a-ZrSiO4, reaction Si-O + NH3 → Si-NH2 + H-O of one molecule with one Si-O bond, for cleavage of one typical Si–O bond of length 1.64 Å, Si center bound to 4 O, departing O bound to 1 Si and 2 Zr, angles at O of 113° and 132° to the bond by r2SCAN+rVV10 (remark: this method missed its lab check on reaction energies; a learned potential made the glass; other bonds change too; the search is unsure in glasses with a metal) -> free energy of reaction (each gas at 1 bar, 25 °C) 1.66 eV, free energy of reaction (each gas at 1 bar, 400 °C) 2.31 eV, free energy of reaction (each gas at 1 bar, 900 °C) 3.12 eV
a-TiSi2O6, reaction Si-O + NH3 → Si-NH2 + H-O of one molecule with one Si-O bond, for cleavage of one typical Si–O bond of length 1.6 Å, Si center bound to 4 O, departing O bound to 1 Si and 2 Ti, angles at O of 100° and 151° to the bond by r2SCAN+rVV10 (remark: this method missed its lab check on reaction energies; a learned potential made the glass; other bonds change too; the search is unsure in glasses with a metal; the attacked bond doesn't fully break; includes a lasting rearrangement of the glass) -> free energy of reaction (each gas at 1 bar, 25 °C) 1.12 eV, free energy of reaction (each gas at 1 bar, 400 °C) 1.78 eV, free energy of reaction (each gas at 1 bar, 900 °C) 2.62 eV
a-GeSe, reaction Ge-Se + HF → Ge-F + H-Se of one molecule with one Ge-Se bond, one representative reaction site, 2.37 Å bond, target Ge linked to 2 Se and 2 Ge, leaving-group Se linked to 2 Ge at 107° to that bond by r2SCAN+rVV10 (remark: this method missed its lab check on reaction energies; a learned potential made the glass) -> free energy of reaction (each gas at 1 bar, 25 °C) 0.85 eV, free energy of reaction (each gas at 1 bar, 400 °C) 1.38 eV, free energy of reaction (each gas at 1 bar, 900 °C) 2.07 eV
a-As2Se3, reaction As-Se + HF → As-F + H-Se of one molecule with one As-Se bond, attack at the As of one AsSe3 unit, 2.4 Å bond taken as typical, leaving Se shared by 2 As with a bridging angle of 106° by r2SCAN+rVV10 (remark: this method missed its lab check on reaction energies; a learned potential made the glass) -> free energy of reaction (each gas at 1 bar, 25 °C) 0.75 eV, free energy of reaction (each gas at 1 bar, 400 °C) 1.25 eV, free energy of reaction (each gas at 1 bar, 900 °C) 1.88 eV
a-Y2Si2O7, reaction Si-O + HF → Si-F + H-O of one molecule with one Si-O bond, attack at the Si of one SiO4 unit, 1.67 Å bond taken as typical, leaving O shared by 2 Si with a bridging angle of 123° by r2SCAN+rVV10 (remark: this method missed its lab check on reaction energies; a learned potential made the glass; other bonds change too; the search is unsure in glasses with a metal) -> free energy of reaction (each gas at 1 bar, 25 °C) 0.69 eV, free energy of reaction (each gas at 1 bar, 400 °C) 1.27 eV, free energy of reaction (each gas at 1 bar, 900 °C) 2.01 eV
organosilicate glass (SiCOH) with CH3/Si = 1 (Si22C22O33H66 model), reaction Si-CH3 + H2S → Si-SH + CH4 of one molecule with one Si-CH3 bond, chosen typical bond 1.84 Å, attacked Si first shell O at 1.62, 1.63, 1.63 Å plus C at 1.84 Å, leaving C 3×H + 1×Si inclined 111°, 111°, 111° to the bond by r2SCAN+rVV10 (remark: this method missed its lab check on reaction energies; the glass is a bond-switching model) -> free energy of reaction (each gas at 1 bar, with the by-product removed to the gas, 25 °C) -0.54 eV, free energy of reaction (each gas at 1 bar, with the by-product removed to the gas, 400 °C) -0.48 eV, free energy of reaction (each gas at 1 bar, with the by-product removed to the gas, 900 °C) -0.39 eV
amorphous InGaZnO4, reaction In-O + H2S → In-SH + H-O of one molecule with one In-O bond, at one 2.07 Å bond picked for a low transition state and for a low product, with the attacked In bonded to 5 O, and the leaving O to 1 Zn, 2 Ga and 1 In at angles of 93°, 117° and 129° to the bond by r2SCAN+rVV10 (remark: this method missed its lab check on reaction energies; a learned potential made the glass; other bonds change too; the search is unsure in glasses with a metal; the molecule splits at another bond first; the attacked bond doesn't fully break) -> free energy of reaction (each gas at 1 bar, 25 °C) 0.24 eV, free energy of reaction (each gas at 1 bar, 400 °C) 0.91 eV, free energy of reaction (each gas at 1 bar, 900 °C) 1.77 eV
a-SiOₓ (x = 1.75, Si40O70 model), reaction Si-Si + HCl → Si-Cl + H-Si of one molecule with one Si-Si bond, reaction at one typical bond 2.34 Å long, with 3 O and 1 Si around the attacked silicon and 3 O and 1 Si around the outgoing one, whose remaining bonds lie 102°, 115° and 120° from the reacting bond by r2SCAN+rVV10 (remark: this method missed its lab check on reaction energies; the glass is a bond-switching model) -> free energy of reaction (each gas at 1 bar, 25 °C) 0.57 eV, free energy of reaction (each gas at 1 bar, 400 °C) 1.19 eV, free energy of reaction (each gas at 1 bar, 900 °C) 1.98 eV
a-Ta3N5, reaction Ta-N + H2 → Ta-H + H-N of one molecule with one Ta-N bond, for one 2.15 Å Ta–N linkage taken as typical, its attacked Ta having 6 bonds to N and its outgoing N bridging 4 Ta at 77°, 103° and 163° to the linkage by r2SCAN+rVV10 (remark: this method missed its lab check on reaction energies; a learned potential made the glass; the search is unsure in glasses with a metal; the attacked bond doesn't fully break) -> free energy of reaction (each gas at 1 bar, 25 °C) 1.25 eV, free energy of reaction (each gas at 1 bar, 400 °C) 1.77 eV, free energy of reaction (each gas at 1 bar, 900 °C) 2.48 eV
amorphous SiO2 with one OH group to six Si (modelled as Si36O75H6), reaction Si-OH + H2S → Si-SH + H2O of one molecule with one Si-OH bond, at one 1.61 Å bond picked as typical, with the attacked Si bonded to 4 O, and the leaving O to 1 H and 1 Si at an angle of 120° to the bond by r2SCAN+rVV10 (remark: this method missed its lab check on reaction energies; the glass is a bond-switching model) -> free energy of reaction (each gas at 1 bar, with the by-product removed to the gas, 25 °C) 0.76 eV, free energy of reaction (each gas at 1 bar, with the by-product removed to the gas, 400 °C) 0.78 eV, free energy of reaction (each gas at 1 bar, with the by-product removed to the gas, 900 °C) 0.80 eV